## bare Si(100)-p(2×2) surface with asymmetric dimers, recoil ejection of Si from the surface, kick along the outward normal to the Si atom, which has 4 Si-Si bonds to the surface and lies 1.46 Å below the highest atom, 1.18 nm² cell at 0 K, one trajectory after a recoil of 10.49 eV
r2SCAN molecular dynamics results
rise of the Si (at 6.46 fs): 0.54 Å
rise of the Si (at 13.54 fs): 1.07 Å
rise of the Si (at 20.03 fs): 1.51 Å
rise of the Si (at 28.39 fs): 2.02 Å
rise of the Si (at 37.37 fs): 2.53 Å
rise of the Si (at 47.3 fs): 3.04 Å